Q: What does transition-state theory with Eckart tunneling on PW6B95-D3(BJ)//ωB97X-D3(BJ) give for the oxidative addition Pt(CH₃)₂(CO)₂(g) + H₂O(g) → PtH(CH₃)₂(OH)(CO)₂(g) (remark: the same calculation in ωB97M-V missed its lab check on rates; may be far slower at low pressure)?
A: The log10 of the high-pressure-limit rate constant (cm³ molecule⁻¹ s⁻¹) at 100 °C is -54.3, the log10 of the high-pressure-limit rate constant (cm³ molecule⁻¹ s⁻¹) at 200 °C is -45.7, the log10 of the high-pressure-limit rate constant (cm³ molecule⁻¹ s⁻¹) at 300 °C is -40.1 and the log10 of the high-pressure-limit rate constant (cm³ molecule⁻¹ s⁻¹) at 400 °C is -36.1.

Q: What does transition-state theory with Eckart tunneling on PBE0-D3(BJ)//ωB97X-D3(BJ) give for the gas-phase abstraction W((CH3)3CN)2(N(CH3)2)2 + H → W(CH3C(CH2)(CH3)N)((CH3)3CN)(N(CH3)2)2 + H2 (remark: not checked against measurements)?
A: The log10 of the high-pressure-limit rate constant (cm³ molecule⁻¹ s⁻¹) at 100 °C is -14.0, the log10 of the high-pressure-limit rate constant (cm³ molecule⁻¹ s⁻¹) at 200 °C is -13.2, the log10 of the high-pressure-limit rate constant (cm³ molecule⁻¹ s⁻¹) at 300 °C is -12.6 and the log10 of the high-pressure-limit rate constant (cm³ molecule⁻¹ s⁻¹) at 400 °C is -12.2.

Q: What does transition-state theory with Eckart tunneling on ωB97M-V//ωB97X-D3(BJ) give for the gas-phase protolysis Al(C2H5)F2 + HF → AlF3 + C2H6 (remark: this method missed its lab check on rates; overstated, as the saddle lies below the reactants)?
A: The log10 of the high-pressure-limit rate constant (cm³ molecule⁻¹ s⁻¹) at 100 °C is -10.7, the log10 of the high-pressure-limit rate constant (cm³ molecule⁻¹ s⁻¹) at 200 °C is -11.2, the log10 of the high-pressure-limit rate constant (cm³ molecule⁻¹ s⁻¹) at 300 °C is -11.5 and the log10 of the high-pressure-limit rate constant (cm³ molecule⁻¹ s⁻¹) at 400 °C is -11.7.

Q: What does transition-state theory with Eckart tunneling on CCSD(T)//ωB97X-D3(BJ) give for the gas-phase ligand-exchange reaction WO₂Cl₂ + SiF₄ → WO₂ClF + SiClF₃ (remark: not checked against measurements; its basis overbinds saddles with such heavy atoms, so the barrier is probably too low)?
A: The log10 of the high-pressure-limit rate constant (cm³ molecule⁻¹ s⁻¹) at 100 °C is -30.5, the log10 of the high-pressure-limit rate constant (cm³ molecule⁻¹ s⁻¹) at 200 °C is -27.1, the log10 of the high-pressure-limit rate constant (cm³ molecule⁻¹ s⁻¹) at 300 °C is -24.9 and the log10 of the high-pressure-limit rate constant (cm³ molecule⁻¹ s⁻¹) at 400 °C is -23.4.

Q: What does transition-state theory with Eckart tunneling on PW6B95-D3(BJ)//ωB97X-D3(BJ) give for Ru(cymene)(chd) + CH₃ → Ru(cyclo[C(CH(CH₂)(CH₃))CHCHC(CH₃)CHCH])(chd) + CH₄ (gas-phase abstraction) (chd: 1,3-cyclohexadiene, cymene: p-cymene) (remark: not checked against measurements)?
A: The log10 of the high-pressure-limit rate constant (cm³ molecule⁻¹ s⁻¹) at 100 °C is -18.5, the log10 of the high-pressure-limit rate constant (cm³ molecule⁻¹ s⁻¹) at 200 °C is -17.6, the log10 of the high-pressure-limit rate constant (cm³ molecule⁻¹ s⁻¹) at 300 °C is -16.9 and the log10 of the high-pressure-limit rate constant (cm³ molecule⁻¹ s⁻¹) at 400 °C is -16.3.

Q: What does transition-state theory with Eckart tunneling on PW6B95-D3(BJ)//ωB97X-D3(BJ) give for the gas-phase ligand exchange SiH(OCH3)3 + BH3 → SiH2(OCH3)2 + BH2OCH3 (remark: not checked against measurements; overstated, as the saddle lies below the reactants)?
A: The log10 of the high-pressure-limit rate constant (cm³ molecule⁻¹ s⁻¹) at 100 °C is -13.2, the log10 of the high-pressure-limit rate constant (cm³ molecule⁻¹ s⁻¹) at 200 °C is -13.5, the log10 of the high-pressure-limit rate constant (cm³ molecule⁻¹ s⁻¹) at 300 °C is -13.6 and the log10 of the high-pressure-limit rate constant (cm³ molecule⁻¹ s⁻¹) at 400 °C is -13.6.

Task: estimate the transition-state theory with Eckart tunneling on CCSD(T)//ωB97X-D3(BJ) result for the homogeneous gas reaction Ti(CH₃)Cl₃ + OH → Ti(CH₂)Cl₃ + H₂O (abstraction route) (remark: not checked against measurements; its basis overbinds saddles with such heavy atoms, so the barrier is probably too low).
Answer: log10 of the high-pressure-limit rate constant (cm³ molecule⁻¹ s⁻¹) at 100 °C -13.6, log10 of the high-pressure-limit rate constant (cm³ molecule⁻¹ s⁻¹) at 200 °C -13.3, log10 of the high-pressure-limit rate constant (cm³ molecule⁻¹ s⁻¹) at 300 °C -13.1 and log10 of the high-pressure-limit rate constant (cm³ molecule⁻¹ s⁻¹) at 400 °C -12.9

Q: What does transition-state theory with Eckart tunneling on PW6B95-D3(BJ)//ωB97X-D3(BJ) give for the gas-phase protolysis TiCpCl3 + HBr → TiCpBrCl2 + HCl (remark: the same calculation in ωB97M-V missed its lab check on rates)?
A: The log10 of the high-pressure-limit rate constant (cm³ molecule⁻¹ s⁻¹) at 100 °C is -21.7, the log10 of the high-pressure-limit rate constant (cm³ molecule⁻¹ s⁻¹) at 200 °C is -20.1, the log10 of the high-pressure-limit rate constant (cm³ molecule⁻¹ s⁻¹) at 300 °C is -19.1 and the log10 of the high-pressure-limit rate constant (cm³ molecule⁻¹ s⁻¹) at 400 °C is -18.3.